Compound; Case; Functional; Remark; Lower bound on the transition state's imaginary frequency [cm-1]
α-cristobalite SiO2(101) slab with 4.9 single Si–OH groups per square nanometer of surface; "reaction Y-O-H* + ZrCl4 → Y-O-ZrCl3* + HCl (next cycle's ligand exchange; following O-H* + YCp3 → O-Y(C5H5)2* + CpH and then O-Y(C5H5)2* + H2O → O-Y(C5H5)(OH)* + CpH and then O-Y(C5H5)(OH)* + H2O → O-Y(OH)2* + CpH; the grafted Y is bonded to three O and one OH of the surface), lateral cell size 1.63 nm²"; r2SCAN+rVV10; "a surface group had already gained or lost an atom, unlike in the equation; the starting fragment isn't quite the equation's; so low a frequency is only rough"; 57